Simulation summary

Q: What does DFT (PBEsol) give for VRbP₂O₈ (C2/m) (remark: doubtful)?
A: The ε_s is 22.

Q: What does DFT (PBEsol) give for GaBN₂ (P3m1) ((0001) in-plane biaxial strain of +1%)?
A: The ε_s is 11.

Task: estimate the DFT (PBEsol) result for Na4HgP2 (R-3m) (+1.5% uniaxial strain along [0001], other dimensions held) (remark: doubtful).
Answer: ε_s 10

Task: estimate the DFT (PBEsol) result for ZnSiPAs (Cc) (remark: doubtful).
Answer: ε_s 13

In experiments on unstrained HfO2 (monoclinic, P21/c), the static permittivity is 17.
Task: estimate the DFT (PBEsol) result for m-HfO₂ ((001) in-plane biaxial strain of -0.75%).
Answer: ε_s 17

Task: estimate the DFT (PBEsol) result for Be2Ge2P3Sb (C2) (remark: doubtful).
Answer: ε_s 14

Task: estimate the DFT (PBEsol) result for TiGeO₄ (Cmmm) (remark: doubtful).
Answer: ε_s 66

Q: What does DFT (PBEsol) give for CdZn3S2Se2 (Pmm2) (remark: doubtful)?
A: The ε_s is 10.